Simulation summary

Task: estimate the PET-MAD-S 1.6 (machine-learned potential) result for Zr2Ti3VC6 (space group P4/mmm).
Answer: lowest ω_opt(Γ) (< 0 if imaginary) 111.8 1/cm